Calculated properties

Mo (Im-3m), W-N pair (W on Mo's site and interstitial N), 108-site supercell, 2.17 Å apart, sharing 4 host neighbours, N beside 5 Mo; PBEsol on rescaled r2SCAN geometries (remark: not checked against measurements); pair binding energy (positive when binding is favorable): -0.091 eV